Within DD-RSH-CAM with spin-orbit coupling, MgCdZn2Te4 [I-4] is found to have a theoretical E_gap of 2.51 eV.

V2O3(SeO4)2 [C2/c, no. 15] was studied in r2SCAN, where its theoretical E_gap equals 2.45 eV.

Within HSE06, Na5Y4Si4O16F [I-4, no. 82] is found to have a theoretical E_gap of 6.70 eV.

Within HSE06, Hg4BeSe5 [I-4] is found to have a theoretical E_gap of 0.62 eV.

LuAl7Te16O44 [P1] was studied in r2SCANh, where its theoretical E_gap equals 4.10 eV.

Y5Zr3N8 (yttrium zirconium nitride) [R-3m, no. 166] was studied in r2SCAN, where its theoretical E_gap equals 0.00 eV.

Li4Cr3Ti3V2O16 [P1] was studied in HSE06, where its theoretical E_gap equals 1.63 eV.

LaScSe3 (lanthanum scandium selenide) [Pnma, no. 62] was studied in HSE06, where its theoretical E_gap equals 0.72 eV.

Within HSE06, FeAl31O48 (iron aluminum oxide) [R3, no. 146] is found to have a theoretical E_gap of 4.24 eV.

α-Cs2MoO4 [Pnma] was studied in HSE06, where its theoretical E_gap equals 6.30 eV.

Tl2Cu2SnTe4 (thallium copper tin telluride) [Fmm2, no. 42] was studied in HSE06, where its theoretical E_gap equals 0.82 eV.

Within r2SCAN+U+rVV10, CdFeCl4 (cadmium iron chloride) [P-42c, no. 112] is found to have a theoretical E_gap of 2.68 eV.

Within r2SCAN, ZrMoMn [Cmcm] is found to have a theoretical E_gap of 0.00 eV.

AgMoO2(AsO4) [P2_12_12_1, no. 19] was studied in DD-r2SCANH with spin-orbit coupling, where its theoretical E_gap equals 4.06 eV.

Within HSE06, Ba4Ag4Si2Te9 [Pbam] is found to have a theoretical E_gap of 0.97 eV.

Within r2SCAN, Zr2C (dizirconium carbide) [P-3m1, no. 164] (nonmagnetic calculation) is found to have a theoretical E_gap of 0.00 eV.

Ga3O3N [R-3m, no. 166] was studied in an optimally tuned hybrid with spin-orbit coupling, where its theoretical E_gap equals 3.93 eV.

Within r2SCAN, Hf2Co3Ni4 intermetallic [C2/m, no. 12] is found to have a theoretical E_gap of 0.00 eV.

Ti2Ni-type Hf2Rh was studied in r2SCAN+rVV10, where its theoretical E_gap equals 0.00 eV. Experiment gives Hf2Rh (Fd-3m) a band gap of 0 eV (Ti2Ni type, a metal, no gap).

Within HSE06, CuC6N4H6 [P2_1/c, no. 14] is found to have a theoretical E_gap of 2.97 eV.

Within HSE06, SrCuF4 (strontium copper fluoride) [I4/mcm, no. 140] is found to have a theoretical E_gap of 5.54 eV.

Pr2Mo4O15 [P-1] was studied in HSE06 (remark: 4f levels left out), where its theoretical E_gap equals 4.78 eV.

Ga27As26N [P1, no. 1] was studied in HSE06, where its theoretical E_gap equals 1.07 eV.

RbCuF5 (rubidium copper fluoride) [P4/mmm, no. 123] was studied in r2SCAN, where its theoretical E_gap equals 0.80 eV.

Ca2LaTaO6 [Pc] was studied in TASK, where its theoretical E_gap equals 5.23 eV.

Within G0W0 with spin-orbit coupling, Rb2TeO3 [C2/m] is found to have a theoretical E_gap of 6.25 eV.

Within GW (G0W0@r2SCAN), ordered Ga0.5Al0.5Sb [R3m, no. 160] (start: r²SCAN) is found to have a theoretical E_gap of 1.09 eV.

Within HSE06, Ba24Pt3HfTi20O72 [P3m1, no. 156] is found to have a theoretical E_gap of 3.52 eV.

Cd2Ga2Se5 (cadmium gallium selenide) [R3m, no. 160] was studied in r2SCAN+rVV10, where its theoretical E_gap equals 0.00 eV.

BaMg2O3 (barium magnesium oxide) [Cmc2_1, no. 36] (nonmagnetic calculation) was studied in r2SCAN, where its theoretical E_gap equals 4.24 eV.

Zr3SiN [Cmcm, no. 63] was studied in HSE06, where its theoretical E_gap equals 0.00 eV.

Within HSE06, Sr3Al2O6 (tristrontium aluminate) [R3c, no. 161] is found to have a theoretical E_gap of 5.15 eV. Experimentally, Sr3Al2O6 (Pa-3) has a band gap of 6.3 eV.